Computed values

DFT (r2SCAN) predicts that SrGaO (P4/nmm) has a calculated density of 4.70 g/cm3, an energy relative to the most stable decomposition products of 230 meV per atom, an energy of cohesion of 4.26 eV atom⁻¹ and a N(E$_F$) of 0.29 per eV per atom.
r2SCAN+rVV10 predicts that BiRhRuO$_6$ (P2$_1$/m) has a calculated density of 8.02 g/cm3, an energy relative to the most stable decomposition products of 40 meV per atom, an energy of cohesion of 4.70 eV atom⁻¹ and a N(E$_F$) of 0.23 per eV per atom.
DFT (r2SCAN) gives Y$_2$Mn$_2$O$_3$Se$_2$ (I4/mmm) a calculated density of 5.50 g/cm3, an energy relative to the most stable decomposition products of 82 meV per atom and an energy of cohesion of 5.63 eV atom⁻¹.
DFT (r2SCAN) predicts that ZrTi$_2$Fe$_2$Rh$_3$Sn$_3$ (P3m1) has a calculated density of 8.72 g/cm3, an energy relative to the most stable decomposition products of 23 meV per atom, an energy of cohesion of 5.18 eV atom⁻¹ and a N(E$_F$) of 0.52 per eV per atom.